1. clean Ru(0001), reaction Hf(NMe2)4 → Hf(NMe2)3* + NMe2* (Hf(NMe2)4 = tetrakis(dimethylamido)hafnium) at a full inhibitor layer of diethyl disulfide (bound by Et2S2 → 2 C2H5S*; 2.5 per nm²), less one molecule per cell,, 1.57 nm² cell: r2SCAN+rVV10 transition-state Bader charge of the reacting Hf atom 2.31 e, transition-state Bader charge of the reacting N atom -1.14 e
2. amorphous HfO2 with 6.7 OH per 100 Å² of surface, reaction SiH3Cl → SiH3* + Cl*, 1.19 nm² cell: r2SCAN+rVV10 (remark: one patch of a glass that a learned potential made) transition-state Bader charge of the reacting Hf atom 2.68 e, transition-state Bader charge of the reacting O atom -1.48 e, transition-state Bader charge of the reacting Si atom 2.91 e, transition-state Bader charge of the reacting Cl atom -0.75 e
3. clean W(110), reaction HfCl4 → HfCl3* + Cl* at a full inhibitor layer of 1-octanethiol (bound by OctSH → C8H17S* + ½ H2; 6.1 per nm²), 1.48 nm² cell: r2SCAN+rVV10 (remark: an unconfirmed saddle) transition-state Bader charge of the reacting Hf atom 1.95 e, transition-state Bader charge of the reacting Cl atom -0.63 e